{"formula": "amorphous 10:1:1 indium-gallium-zinc oxide", "case": "In atom (bonded to 4 O and 1 H; to 5 O without the defect; 2.01 Å from the defect) at an O vacancy holding one H (charge +1; as H on metal; the missing O was bonded to 4 In; nearest metals In at 2.2 Å, In at 2.2 Å, In at 2.5 Å, In at 3.1 Å and Zn at 3.4 Å)", "xc": "LAK on r2SCAN geometries", "remark": "such values missed their lab check, which had only other elements; a learned potential made the glass; the sign means little, as η is near 1", "¹¹⁵In quadrupole coupling C_Q (eQV_zz/h) [MHz]": -171}
{"formula": "ionizing collision of an electron with a free Re(O)H molecule producing ReO + H⁺ + 2e", "xc": "r2SCAN-D4//ωB97X-D3(BJ)", "remark": "not checked against measurements; a ground state's spin is unsure; lacks the spin-orbit correction", "0 K thermochemical threshold energy [eV]": 16.85}
{"formula": "amorphous SiO2 (OH/Si = 1/6, modeled as Si36O75H6)", "case": "one Ne atom, min.-energy site, 1 cell, d(center–nearest atom) = 2.92 Å in pristine glass, min. contact d(Ne···O) = 2.94 Å", "xc": "r2SCAN on r2SCAN+rVV10 geometries", "remark": "not checked against measurements; the glass is a bond-switching model", "solution energy (relative to the free gas, negative if bound) [eV]": -0.07}
{"formula": "solid C12H28GeO4 (SMILES CC(C)[O][Ge]([O]C(C)C)([O]C(C)C)[O]C(C)C)", "case": "molecular crystal, space group I41/a, Z = 2 in the primitive cell", "xc": "PBE0-D4//rev-vdW-DF2", "remark": "the same calculation in rev-vdW-DF2 missed its lab check on differences between like compounds; melting and decomposition are ignored", "log10 VP (Pa, 0 °C)": 2.0, "log10 VP (Pa, 25 °C)": 3.4, "log10 VP (Pa, 50 °C)": 4.5, "log10 VP (Pa, 100 °C)": 6.4, "T_sub at a vapor pressure of 1 Torr [K]": 276}
{"formula": "gaseous Al2(C7H8NO)2(Me)4 (C7H8NO has SMILES CC([O-])c1ccccn1)", "case": "from the crystal with space group P2/c, 2 formula units per primitive cell, hypothetical packing copied from the Ga analogue", "xc": "rev-vdW-DF2", "electric dipole moment [D]": 1.17, "mean Al–N bond distance [Å]": 2.146, "mean Al–O bond distance [Å]": 1.921, "mean Al–C bond distance [Å]": 1.994}
{"formula": "SiGe (F-43m) with C on 3.7% of the Ge sites (8.7×10²⁰ cm⁻³)", "case": "ordered alloy, periodic array of neutral dopants, at the undoped r2SCAN lattice, no spin-orbit coupling", "xc": "r2SCAN meta-GGA", "remark": "the same calculation in HSE06 missed its lab check; other states lie between the host-like edges", "computed change in E_g with doping (host-like valence edge to host-like conduction edge) [eV]": -0.049}
{"formula": "beta-Si3N4", "sg": "P6_3/m, no. 176", "case": "vanadium substituting for Si, most stable geometry for each charge state", "xc": "DD-r2SCAN", "remark": "the supercell may bias an open shell's anisotropy; not checked against measurements", "minimum principal component of the elastic dipole tensor for q = 0 (positive = expansive) [eV]": 7.0, "middle principal value of the elastic dipole tensor P_ij at q = 0 (positive = expands the crystal) [eV]": 9.4, "highest principal component of the elastic dipole tensor, P_max (charge state 0, positive for expansion of the host) [eV]": 12.5}
{"formula": "gas-phase reaction Hf(CH3O)3Cp + cyclo[NHSiH2NHSiH2] → Hf(NHSiH2NHSiH2(cyclo[CHCHCHCHCH]))(CH3O)3", "case": "second reactant: a molecular model of a silazane ring of two Si; surface modeled: silicon nitride", "xc": "transition-state theory with Eckart tunneling on PW6B95-D3(BJ)//ωB97X-D3(BJ)", "remark": "not checked against measurements; another of the model's groups binds in the highest saddle, which may lie too low; a structure keeps a stray imaginary mode", "log10 of the bimolecular rate constant in cm³/(molecule·s) at 100 °C (high-pressure limit)": -24.4, "log10 of the bimolecular rate constant in cm³/(molecule·s) at 200 °C (high-pressure limit)": -22.7, "log10 of the bimolecular rate constant in cm³/(molecule·s) at 300 °C (high-pressure limit)": -21.6, "log10 of the bimolecular rate constant in cm³/(molecule·s) at 400 °C (high-pressure limit)": -20.7}